Computed values

Stillinger-Weber (force field) run on ordered Zn₀.₅Hg₀.₅S in No. 156 finished: bulk modulus = 85 GPa
HSE run on ScTiSi (scandium titanium silicide) in No. 129 finished: density of states within about 0.2 eV of the Fermi level = 0.542 states/eV per atom